DFT results

crystal; symmetry; functional; result
BeAsBr; Cmcm, orthorhombic; r2SCAN+rVV10; "principal component of the electric field gradient at the beryllium site -0.36 ×10²¹ V/m²; η_Q(Be) 0.54; Be NQCC (absolute value) 0.455 MHz; highest pure quadrupole resonance frequency of beryllium 0.238 MHz; principal component of the electric field gradient at the arsenic site -29.3 ×10²¹ V/m²; η_Q(As) 0.45"
ZrMnFe; Imma, orthorhombic; r2SCAN meta-GGA; "ε_2^inter(0.5 eV) 57; ε_2^inter(0.75 eV) 43; ε_2^inter(1 eV) 42; ε_2^inter(1.25 eV) 30; ε_2^inter(1.5 eV) 29; ε_2^inter(2 eV) 28"